Simulation summary

Calculations on Hg3S2Se (P31m) with HSE06 yield a calculated VBM–CBM gap of 0.2 eV.